DFT results

Calculations on a single Si vacancy in the near-interface region of HfO₂ on (001)-oriented Si (0.3 Å into the Si from interface 2, the lower (001) face of Si against HfO2, at a site bonded to 2 O + 2 Si) with HSE06 (remark: one site in one model; the defect moves or rebonds away from this site; this method missed its lab check) yield an isotropic hyperfine coupling constant A_iso of the 29Si nucleus with the most spin density, charge state +1 of -623.1 MHz. With HSE06, we obtain for near-interface V_Si in a SiO₂/Si₀.₇₅Ge₀.₂₅(110) stack (Si₀.₇₅Ge₀.₂₅ strained to Si) (distance into Si₀.₇₅Ge₀.₂₅ from interface 1: 8.7 Å, first coordination shell of 3 Ge and 1 Si) (remark: one site in one model; this method missed its lab check) an isotropic hyperfine coupling constant A_iso of the 29Si nucleus with the most spin density, charge state -1 of -426.0 MHz.